gas-phase dissociative electron attachment e⁻ + BMe2(NSi2H6) → BMe(NSi2H6) + CH3⁻
functional: ωB97M-V//ωB97X-D3(BJ)
remark: not checked against measurements
0 K thermochemical threshold energy: 4.37 eV

HN(CH₃)₂ on Al/Co-terminated CoAl(110)
functional: detailed balance with unit sticking on optB88-vdW//rev-vdW-DF2
remark: the same calculation in rev-vdW-DF2 missed its lab check on binding energies
log10 of the desorption rate constant in s⁻¹ at 200 °C: 6.6
log10 of the desorption rate constant in s⁻¹ at 300 °C: 8.4
log10 of the desorption rate constant in s⁻¹ at 400 °C: 9.6

a-Al₂O₃ slab with 7.2 surface OH per nm², CF3C2H4SH adsorbed, cell footprint 1.11 nm², gas pressure set to 10 Pa
functional: transition-state theory on ωB97M-V//r2SCAN+rVV10
remark: not checked against measurements; one patch of a glass that a learned potential made; the slab has a lower form
log10 of the equilibrium fractional coverage by the intact molecule at 250 °C, ignoring reactions: -5.1

SiH3SiHSiH3 adsorbed on Ru/Si-terminated CsCl-type RuSi(110) precovered with 1.2 dmbd per nm², 1.7 nm² cell, dmbd: 2,3-dimethylbutadiene
functional: RPBE//rev-vdW-DF2
remark: the same calculation in rev-vdW-DF2 missed its lab check on clean surfaces; a bond is so stretched that an adsorbate may be little more than its pieces; an adsorbed state may be short-lived
formation energy relative to SiH₄(g) and H₂(g): -1.10 eV

amorphous In-Ga oxide (In:Ga = 1:1), Ga atom (bonded to 4 O; 2.29 Å from the defect) at an O vacancy (charge +2; the missing O was bonded to 1 In and 2 Ga; nearest metals In at 2.1 Å, Ga at 2.2 Å, Ga at 2.3 Å, Ga at 2.7 Å and Ga at 3.2 Å)
functional: HSE06 on r2SCAN geometries
remark: such values missed their lab check; a learned potential made the glass; includes a lasting rearrangement of the glass
NQCC C_Q for Ga-71: 14.3 MHz

the reactant complex of the gas-phase ligand exchange Pt(acac)2 + AlCl3 → Pt(acac)Cl + Al(acac)Cl2, singlet; acac: acetylacetonate
functional: ωB97X-D3(BJ)
Al–O separation for the bond created by the reaction: 1.88 Å
aluminum-oxygen bond order from Mayer analysis for the bond that the reaction forms: 0.60

gas-phase reaction of Ni(CO)₃ with CH₄ giving the oxidative-addition product NiH(CH₃)(CO)₃
functional: transition-state theory with Eckart tunneling on r2SCAN-D4//ωB97X-D3(BJ)
remark: the same calculation in ωB97M-V missed its lab check on rates; a far lower saddle may exist; may be far slower at low pressure
log₁₀ of the second-order rate constant (cm³ molecule⁻¹ s⁻¹) in the infinite-pressure limit at 100 °C: -40.9
log₁₀ of the second-order rate constant (cm³ molecule⁻¹ s⁻¹) in the infinite-pressure limit at 200 °C: -34.9
log₁₀ of the second-order rate constant (cm³ molecule⁻¹ s⁻¹) in the infinite-pressure limit at 300 °C: -31.0
log₁₀ of the second-order rate constant (cm³ molecule⁻¹ s⁻¹) in the infinite-pressure limit at 400 °C: -28.2

reaction Mo(PhEt)* + O* → Mo(cyclo[C(CHCH3)CHCHCHCHCH])* + OH* on Mo(111), PhEt: ethylbenzene
functional: RPBE//rev-vdW-DF2
energy barrier measured from the isolated adsorbed reactants: 1.06 eV